Simulation summary

FeNi3Zn3O8 (#166) by PBE+U → total magnetic moment per atom 0.13 Bohr magnetons per atom